Computed values

## formation of Ru(CO)₃* and cyclo[CH₂CHCHCHCHCH]* from Ru(cyclo[CH₂CHCHCHCHCH])(CO)₃* on the RuAl(100) surface terminated by Al atoms
r²SCAN+rVV10//rev-vdW-DF2 results
remark: the same calculation in rev-vdW-DF2 missed its lab check
barrier height from the adsorbed reactant to the transition state: 0.07 eV

## free-standing 1T-PtSe₂ monolayer with an H interstitial inside the layer
HSE06 results
remark: such sites, shapes and spins missed their lab check
net spin magnetic moment (q = +1): 0.0 μ_B
d_min(H–Se) in charge state +1: 1.79 Å
atomic charge of H by Bader partitioning, total charge +1: 0.09 e
net spin magnetic moment (q = 0): 1 μ_B
d_min(H–Se) in charge state 0: 1.57 Å
out-of-plane height of H above the monolayer's outer atomic plane in the 0 charge state: 0.01 Å

## B-Nb2O5 (space group C2/c), interstitial Si
r²SCAN results
nearest-neighbour distance dNN of Si (neighbour: O), charge +4: 1.73 Å
nearest-neighbour distance dNN of Si (neighbour: O), charge +3: 1.74 Å

## bixbyite O₃Sc₂, F_O center
DD-RSH-CAM results
nearest-neighbour distance dNN of F (neighbour: Sc), charge +1: 2.18 Å
off-center displacement of F (charge state +1): 0.06 Å
nearest-neighbour distance dNN of F (neighbour: Sc), charge 0: 2.20 Å
off-center displacement of F (charge state 0): 0.05 Å
nearest-neighbour distance dNN of F (neighbour: Sc), charge -1: 2.08 Å
off-center displacement of F (charge state -1): 0.28 Å

## reaction ScCl₃(AsH₃)(g) + e⁻ → ScCl₂(AsH₃)⁺(g) + Cl⁻(g) + e⁻
ωB97M-V//ωB97X-D3(BJ) results
remark: not checked against measurements
thermodynamic threshold (T = 0 K): 7.97 eV

## gaseous Rh(CH2CHCHCH2)Cp
ωB97M-V//PBE0-D3(BJ) results
spin multiplicity of the ground state: 1

## bond scission in a free Hf(SH)₂ molecule to form Hf(SH) and SH
CCSD(T)//ωB97X-D3(BJ) results
remark: not checked against measurements
bond dissociation energy (BDE) at 0 K: 4.11 eV

## SiBr2 adsorbed on Si-terminated ZrSi2(021) (axes c < a < b)
rev-vdW-DF2 results
remark: some starts fell apart, so it may be short-lived
vibrational zero-point energy change accompanying adsorption: 0.04 eV
net Bader charge of the adsorbate: -0.29 e
ΔΦ (after minus before adsorption) at one adsorbate per 0.92 nm²: 0.16 eV
highest harmonic vibrational frequency of the adsorbate: 401 1/cm

## amorphous Al2O3, reaction Al-O + NH3 → Al-NH2 + H-O of one molecule with one Al-O bond, at one 1.82 Å bond picked as typical, with the attacked Al bonded to 5 O, and the leaving O to 3 Al at angles of 118° and 132° to the bond
transition-state theory on r²SCAN+rVV10 results
remark: not checked against measurements; a learned potential made the glass; other bonds change too; the search is unsure in glasses with a metal; includes the molecule's move from another atom, where it may react more easily; the attacked bond doesn't fully break; no tunnelling or back reaction
log10 of the reaction rate constant k in s⁻¹ at 400 °C, starting from the molecular precursor state beside the bond: 8.4
log10 of the reaction rate constant k in s⁻¹ at 900 °C, starting from the molecular precursor state beside the bond: 10.5

## complexation equilibrium [InCl₄(H₂O)₂]⁻(aq) + Cl⁻(aq) ⇌ [InCl₅(H₂O)]²⁻(aq) + H₂O
PBE0-D3(BJ)/SMD//B3LYP-D4 with 12 explicit outer waters results
remark: the same calculation in ωB97M-V/SMD missed its lab check; the method's mean absolute error on like measurements is 2.2 log units
log stability constant (log₁₀ K) at 25 °C: -5.9

## the gas-phase reaction IrCp(CO)(PMe3) → IrCp(CO) + PMe3
a collision-limit estimate on r²SCAN-D4//PBE0-D3(BJ) results
remark: not checked against measurements; a ground state's spin is unsure
log10 of the upper limit to the high-pressure-limit rate constant (s⁻¹) at 200 °C: -13.3
log10 of the upper limit to the high-pressure-limit rate constant (s⁻¹) at 300 °C: -7.6
log10 of the upper limit to the high-pressure-limit rate constant (s⁻¹) at 400 °C: -3.6

## gas-phase reaction HfCl4 + Si(NH2)3 → HfCl3 + SiCl(NH2)3, second reactant: a molecular model of a K centre, which is a threefold Si with an unpaired electron; surface modeled: silicon nitride
CCSD(T)//ωB97X-D3(BJ) results
remark: not checked against measurements; the pair has a much lower bound form, so the molecule may stay on the site instead; strong spin-orbit coupling is left out
enthalpy of reaction at 298 K: -0.6 kJ mol⁻¹

## an In dangling bond (backed by two P and one O) near the interface of Al2O3 on In-terminated InP(001), 0.4 Å into the InP from interface 2, the lower cation-terminated (001) face of InP against Al2O3, total charge 0, reaction: In• + H2O → In-OH + H
RPBE results
remark: one path at one site in one model; the released atom ends up bonded, not free; not checked against measurements
energy of the transition state with respect to the neutral dangling bond plus free H₂O: 1.61 eV

## NH₂/NH-terminated amorphous Si₃N₄ (4.3 NH₂/nm², 4.3 NH/nm²), bis(diethylamino)silane adsorbed, A = 2.33 nm² per cell
rev-vdW-DF2//r²SCAN+rVV10 results
remark: not checked against measurements; one patch of a glass that a learned potential made; the slab has a lower form
non-dissociative adsorption energy (negative if bound): -0.81 eV

## NbP (space group I41md), free-standing 0.99 nm diameter [100] nanowire, 16 atoms per repeat, as Nb8P8
r²SCAN results
remark: this method missed its lab check on elements' work functions; magnetic here, unlike the bulk, perhaps spuriously
work function Φ: 4.35 eV

## hexagonal wurtzite Zn₀.₆₇Mg₀.₃₃O(0001) slab between the N-terminated (111) surfaces of two TiN electrodes shorted together, single-domain ordered alloy film of 8 cation planes, less abundant cation in zigzag chains, atomically sharp contacts to rock-salt TiN strained to the film, first plane at the interface P points away from
r²SCAN+rVV10 results
remark: not checked against measurements; the electrode is strained by up to 6.1%; an electrode reconstructed
layer-averaged cation Bader charge (cation layer 1): 1.40 e
layer-averaged cation Bader charge (cation layer 2): 1.41 e
layer-averaged cation Bader charge (cation layer 3): 1.41 e
layer-averaged cation Bader charge (cation layer 4): 1.41 e
layer-averaged cation Bader charge (cation layer 5): 1.41 e
layer-averaged cation Bader charge (cation layer 6): 1.41 e